We ran DFT-r2SCAN on interstitial Fe ($\mathrm{Fe_{i}}$) diffusion in Si$_{2}$Zr (Cmcm) (with b the longest axis and c the shortest) and found that its Bader charge of Fe (in the lowest state) is -1.09 e, its magnetic moment of Fe (in the lowest state) is 0 μB, its relaxation volume (in the lowest state) is 8.5 Å³ and its shortest Fe-Si distance (in the lowest state) is 2.20 Å. We ran DFT-r2SCAN on interstitial Fe ($\mathrm{Fe_{i}}$) diffusion in CW$_{2}$ (P$\bar{3}$1m) and found that its Bader charge of Fe (at the transition state) is 0.06 e, its magnetic moment of Fe (at the transition state) is 1.91 μB, its relaxation volume (at the transition state) is 11.8 Å³, its shortest Fe-C distance (at the transition state) is 2.20 Å and its shortest Fe-W distance (at the transition state) is 2.27 Å. When Fe in an interstitial position in N$_{2}$TaTi (I4$_{1}$/amd) (atomically ordered alloy) is calculated with DFT-r2SCAN, the Bader charge of Fe is 0.19 e, the magnetic moment of Fe is 0 μB, the relaxation volume is 16.2 Å³, the shortest Fe-N distance is 1.86 Å and the shortest Fe-Ti distance is 1.94 Å. We ran DFT-r2SCAN on substitutional Fe on the Zr site in B$_{2}$Zr (P6/mmm) and found that its Bader charge of Fe is 0.88 e, its magnetic moment of Fe is 3.25 μB, its relaxation volume is -4.4 Å³, its shortest Fe-B distance is 2.52 Å and its shortest Fe-Zr distance is 3.14 Å.